{"compound": "gaseous SiH3(iPr-amd)", "system": "name: (N,N'-diisopropylacetamidinato)silane", "method": "ωB97M-V without VV10//ωB97X-D3(BJ)", "μ [D]": 3.14}
{"compound": "the reaction CH4* → CH3* + H* on Si-terminated CoSi2(111)", "method": "harmonic transition-state theory on r2SCAN+rVV10//rev-vdW-DF2", "remark": "the same calculation in rev-vdW-DF2 missed its lab check on barriers; the barrier may be too low, as DFT didn't follow the whole path", "base-10 logarithm of the forward reaction rate constant in s⁻¹ at 200 °C": -1.5, "base-10 logarithm of the forward reaction rate constant in s⁻¹ at 300 °C": 0.4, "base-10 logarithm of the forward reaction rate constant in s⁻¹ at 400 °C": 1.7, "lg(k_rev/s⁻¹) at 300 °C, site-normalised, unit coverages": -0.2, "log10 of the fraction of gas-phase collisions with the surface that lead to reaction at 300 °C": -10.7}
{"compound": "methylated amorphous SiO2 with 2.8 Si-CH3/nm² and 1.4 OH/nm² (model of SiOCH)", "system": "pentakis(dimethylamido)tantalum adsorbed on a full inhibitor layer of acetic acid (bound by AcOH + OH* → C2H3O2* + H2O; 0.7 per nm²), 1.45 nm² supercell, gas pressure 10 Pa", "method": "transition-state theory on HSE06-D3(BJ)//r2SCAN+rVV10", "remark": "not checked against measurements; one patch of a glass that a learned potential made; the slab may have a lower form; with estimated vibrations", "log10 θeq of the intact molecule at 250 °C, neglecting reactions": -9.3}
{"compound": "zinc blende GeSi", "system": "zinc on the silicon site", "method": "DFT-HSE06", "remark": "a further charge may be stable", "highest stable defect charge state [e]": 0.00, "lowest stable charge state [e]": -2}
{"compound": "GaN", "system": "lithium on the gallium site, charge 0, spin 1, about Cs symmetry, nucleus: Ga with 4 N at 1.91 to 1.96 Å, 3.84 Å from the atom with the most spin, mean of 2 alike", "method": "DFT-HSE06", "remark": "the isotropic part lacks core polarization", "⁶⁹Ga A-tensor eigenvalue of least magnitude [MHz]": -4.50, "gallium-69 hyperfine parameter along the principal axis of second-strongest coupling [MHz]": -6.21, "gallium-69 hyperfine parameter along the principal axis of strongest coupling [MHz]": -6.63}
{"compound": "gas-phase reaction Ge(hmds)2 → Ge(hmds) + hmds", "system": "hmds: bis(trimethylsilyl)amido", "method": "a collision-limit estimate on ωB97M-V//PBE0-D3(BJ)", "remark": "not checked against measurements", "log10(k∞,max/s⁻¹) at 200 °C": -15.9, "log10(k∞,max/s⁻¹) at 300 °C": -9.2, "log10(k∞,max/s⁻¹) at 400 °C": -4.5}
{"compound": "surface dissociation step C2H4(ad) → 2 CH2(ad) on copper(111)", "method": "RPBE//rev-vdW-DF2", "remark": "the saddle has no imaginary mode on a rigid slab", "ETS − E(gas-phase reactant) [eV]": 2.22}
{"compound": "monoclinic HfO2", "space_group": "P2_1/c, no. 14", "system": "hydrogen interstitial paired with silicon on the hafnium site, charge 0, spin 1/2, about C1 symmetry, nucleus: O with 3 Hf at 2.10 to 2.18 Å, 2.55 Å from the atom with the most spin", "method": "r2SCAN on HSE06 geometries", "remark": "this charge is never the stable one; in a test radical the isotropic part was over 25% off the all-electron value", "¹⁷O A_iso [MHz]": -26.6, "electron–nuclear dipolar coupling constant T for ¹⁷O (A∥ = A_iso + 2T) [MHz]": -5.01}
{"compound": "Mo((CH3)3CN)2Cl2 adsorbed on Mo(110) precovered with 6.8 N per nm²", "system": "1.75 nm² surface supercell", "method": "RPBE//rev-vdW-DF2", "remark": "the same calculation in rev-vdW-DF2 missed its lab check on clean surfaces; the surface itself rearranges; the layer rearranges into a higher form than its reference, and a lower one may exist; it may split as it lands; an adsorbed state may be short-lived", "shift in adsorption energy vs. the clean surface (positive if weaker) [eV]": 2.56}
{"compound": "amorphous InGaZnO4 (cooled at 270 K/ps)", "system": "O atom (of a hydroxyl; neighbours Ga at 1.87 Å (which has 4 O), In at 2.26 Å (6 O); H at 0.983 Å; 0.98 Å from the defect) at interstitial H (charge +1; as a hydroxyl; nearest metals Ga at 2.4 Å, Ga at 2.6 Å, In at 2.7 Å, In at 2.8 Å and Ga at 2.9 Å)", "method": "LAK ΔSCF on r2SCAN geometries", "remark": "a learned potential made the glass; without the cell's charged background, about 0.2 eV higher per unit of positive charge", "O 1s core-level binding energy shift relative to the O average in the defect-free film [eV]": 2.13}
{"compound": "the gas-phase dissociation NHBr2 → NBr2 + H", "method": "CCSD(T)//ωB97X-D3(BJ)", "remark": "not checked against measurements", "bond dissociation energy at 0 K [eV]": 3.50}
{"compound": "a-InGaZnO (In:Ga:Zn = 5:1:6)", "system": "In atom (bonded to 4 O; 3.43 Å from the defect) at an O vacancy holding one H (charge -1; as H on metal; the missing O was bonded to 2 In and 2 Zn; nearest metals Zn at 1.8 Å, In at 2.0 Å, Zn at 2.3 Å, In at 2.7 Å and In at 3.7 Å)", "method": "HSE06 on r2SCAN geometries", "remark": "such values missed their lab check, which had only other elements; a learned potential made the glass; it may ionize in a larger cell; metals trap two of the electrons, and in HSE06 such forms are almost never as stable as charge +1; the sign means little, as η is near 1", "¹¹⁵In quadrupolar coupling constant C_Q [MHz]": -242}